{"compound": "CaBPO5", "space_group": "P3121", "method": "DFT (r2SCAN)", "net moment [μB per atom]": 0.00}
{"compound": "Ruddlesden–Popper Ti3Sr4O10", "system": "temperature: 300", "method": "Boltzmann equation in the hybrid HSE06", "mean lattice thermal conductivity at 300 K by the Boltzmann equation in HSE06 [W/(m K)]": 3.80, "lattice thermal conductivity in its worst direction at 300 K by the Boltzmann equation in HSE06 [W/(m K)]": 2.00, "ratio of the best direction's lattice thermal conductivity to the worst's at 300 K by the Boltzmann equation in HSE06": 2.36, "mean width of the phonons, as a share of their frequency, at 300 K by the Boltzmann equation in HSE06 [%]": 5.80, "share of the lattice thermal conductivity that is tunnelling between modes at 300 K by the Boltzmann equation in HSE06 [%]": 30.00}